Li3BaIn9 [C2/m] by DFT (r2SCAN) → crystal density 6.24 g/cm^3, formation energy with respect to competing phases 53 meV per atom, atomisation energy per atom 2.51 eV atom⁻¹, DOS at the Fermi level 0.31 per eV per atom
SrMg3In2 [C2/m] by r²SCAN+rVV10 → crystal density 3.98 g/cm^3, formation energy with respect to competing phases 20 meV per atom, atomisation energy per atom 2.41 eV atom⁻¹, DOS at the Fermi level 0.37 per eV per atom
Rb2InGe4As7 [Cm] by DFT (r2SCAN) → crystal density 4.54 g/cm^3, formation energy with respect to competing phases 37 meV per atom, atomisation energy per atom 3.08 eV atom⁻¹
MgCd16Zn16Te24Se8 [P1], spin polarization neglected by r²SCAN+rVV10 → crystal density 5.68 g/cm^3, atomisation energy per atom 2.57 eV atom⁻¹
Ra2Mg16In [R3m] by DFT (r2SCAN) → crystal density 3.09 g/cm^3, formation energy with respect to competing phases 19 meV per atom, atomisation energy per atom 1.79 eV atom⁻¹, DOS at the Fermi level 0.47 per eV per atom
stannite-type Cu2HgSnTe4 by r²SCAN+rVV10 → crystal density 6.67 g/cm^3, formation energy with respect to competing phases 2 meV per atom, atomisation energy per atom 2.95 eV atom⁻¹; vs experimental value: density 6.66 g/cm³ (tetragonal, directly measured density)
BaWO4-II by DFT (r2SCAN) → crystal density 7.18 g/cm^3, formation energy with respect to competing phases 35 meV per atom, atomisation energy per atom 6.40 eV atom⁻¹; vs experimental value: BaWO4 (tetragonal, I41/a): density 6.35 g/cm³
spinel Y2ZnS4 by DFT (r2SCAN) → crystal density 3.73 g/cm^3, formation energy with respect to competing phases 58 meV per atom, atomisation energy per atom 5.01 eV atom⁻¹
BaPbTi2O6 [Amm2] by DFT (r2SCAN) → crystal density 6.83 g/cm^3, formation energy with respect to competing phases 3 meV per atom, atomisation energy per atom 6.10 eV atom⁻¹
NaTa3N5 [Cmcm] by DFT (r2SCAN) → crystal density 9.98 g/cm^3, formation energy with respect to competing phases 42 meV per atom, atomisation energy per atom 6.60 eV atom⁻¹, DOS at the Fermi level 0.26 per eV per atom
Dy4HgSe2 [Cmcm] by r²SCAN+rVV10 → crystal density 9.23 g/cm^3, formation energy with respect to competing phases 18 meV per atom, DOS at the Fermi level 0.61 per eV per atom
Fe5AlSi4 [P4/mmm] by DFT-PBEsol → crystal density 6.69 g/cm^3, formation energy with respect to competing phases 14 meV per atom, DOS at the Fermi level 0.30 per eV per atom
CaCuGa [C2/m] by DFT (r2SCAN) → crystal density 4.92 g/cm^3, formation energy with respect to competing phases 23 meV per atom, atomisation energy per atom 3.31 eV atom⁻¹, DOS at the Fermi level 0.43 per eV per atom
Nd2Ga2Se [R-3m] by DFT (r2SCAN) → crystal density 6.94 g/cm^3, formation energy with respect to competing phases -61 meV per atom, DOS at the Fermi level 0.27 per eV per atom
AlSiO3 [P-31m] by DFT (r2SCAN) → crystal density 3.19 g/cm^3, formation energy with respect to competing phases 82 meV per atom, atomisation energy per atom 6.29 eV atom⁻¹
Cu72TlSi23 [P-6m2], spin polarization neglected by DFT (r2SCAN) → crystal density 7.98 g/cm^3, atomisation energy per atom 4.10 eV atom⁻¹, DOS at the Fermi level 0.259 per eV per atom
InSiO3 [P1], spin polarization neglected by DFT (r2SCAN) → crystal density 4.99 g/cm^3, atomisation energy per atom 5.40 eV atom⁻¹
Fe13Ti7O30 [P1] by r²SCAN+U → crystal density 4.90 g/cm^3, formation energy with respect to competing phases 28 meV per atom
Sc6AsS4 [Cmcm] by DFT (r2SCAN) → crystal density 3.85 g/cm^3, formation energy with respect to competing phases 12 meV per atom, atomisation energy per atom 5.35 eV atom⁻¹, DOS at the Fermi level 0.60 per eV per atom
BaBi2O5 [Cmcm] by DFT (r2SCAN) → crystal density 7.44 g/cm^3, formation energy with respect to competing phases 78 meV per atom, atomisation energy per atom 4.16 eV atom⁻¹, DOS at the Fermi level 0.06 per eV per atom
CdIn2Se4 [I-42m] by DFT (r2SCAN) → crystal density 5.35 g/cm^3, formation energy with respect to competing phases -24 meV per atom, atomisation energy per atom 3.02 eV atom⁻¹; vs experimental value: CdIn2Se4 (tetragonal pseudocubic, P-42m): density 5.54 g/cm³
Ge4As2Te7 [R-3m] by r²SCAN+D4 → crystal density 6.27 g/cm^3, formation energy with respect to competing phases 47 meV per atom; vs experimental value: density 6.3 g/cm³ (trigonal, X-ray density)
Ba6RhPt2 [Pnnm] by DFT (r2SCAN) → crystal density 5.62 g/cm^3, formation energy with respect to competing phases 15 meV per atom, atomisation energy per atom 3.76 eV atom⁻¹, DOS at the Fermi level 0.59 per eV per atom
NdTe [Fm-3m] by DFT (r2SCAN) → crystal density 7.02 g/cm^3, formation energy with respect to competing phases -55 meV per atom, DOS at the Fermi level 0.56 per eV per atom; vs experimental value: density 7.4 g/cm³ (cubic, theoretical density)
Cu3GaS4 [I-42m] by r²SCAN+rVV10 → crystal density 4.55 g/cm^3, formation energy with respect to competing phases 1 meV per atom, atomisation energy per atom 3.98 eV atom⁻¹, DOS at the Fermi level 0.72 per eV per atom
normal spinel Mg2TiO4 by DFT (r2SCAN) → crystal density 3.62 g/cm^3, formation energy with respect to competing phases 0 meV per atom, atomisation energy per atom 5.95 eV atom⁻¹; vs experimental value: density 3.52 g/cm³ (single crystal, synthetic octahedral crystals, specific gravity)
NiNb2O6 [C2/c] by r²SCAN+U+rVV10 → crystal density 4.41 g/cm^3, formation energy with respect to competing phases 185 meV per atom
La3Au4In7 [C2/m] by DFT (r2SCAN) → crystal density 9.78 g/cm^3, formation energy with respect to competing phases -4 meV per atom, atomisation energy per atom 3.71 eV atom⁻¹, DOS at the Fermi level 0.37 per eV per atom
Pb7CuSn8Te16 [P1] by HSEsol → crystal density 7.31 g/cm^3, formation energy with respect to competing phases 28 meV per atom
Mg8V5O16 [C2/m] by r²SCAN+U → crystal density 3.96 g/cm^3, formation energy with respect to competing phases 78 meV per atom
rorisite (CaClF) [P4/nmm] by DFT (r2SCAN) → crystal density 3.06 g/cm^3, formation energy with respect to competing phases -28 meV per atom, atomisation energy per atom 4.94 eV atom⁻¹
Tl2SnO3 [Pnma] by DFT (r2SCAN) → crystal density 9.10 g/cm^3, formation energy with respect to competing phases -27 meV per atom, atomisation energy per atom 3.95 eV atom⁻¹